Simulation summary

Formula & Case & Functional & Remark & Ground-state spin multiplicity \\
\hline
gaseous PdOF⁻ & anion of: fluorooxopalladium & ωB97M-V//ωB97X-D3(BJ) & - & 3 \\
gaseous BMe2(AsH3)⁻ & rearranged, anion of: (arsine)dimethylboron & ωB97M-V//ωB97X-D3(BJ) & - & 1 \\
gaseous Re(OH)⁺ & cation of: hydroxorhenium & ωB97M-V//ωB97X-D3(BJ) & - & 6 \\
gaseous Fe(C4H6)(CO)2 & name: (butadiene)dicarbonyliron & ωB97M-V//ωB97X-D3(BJ) & a ground state's spin is unsure & 3 \\
gaseous CoCp2⁺ & cation of: bis(cyclopentadienyl)cobalt & ωB97M-V//ωB97X-D3(BJ) & - & 1 \\
gaseous NbO(NH2)⁺ & cation of: amidooxoniobium & ωB97M-V//ωB97X-D3(BJ) & - & 2 \\
gaseous Mo(O)Me⁻ & anion of: methyloxomolybdenum & ωB97M-V//ωB97X-D3(BJ) & a ground state's spin is unsure & 3 \\
gaseous CFClI⁺ & cation of: chlorofluoroiodomethyl radical & ωB97M-V//ωB97X-D3(BJ) & - & 1 \\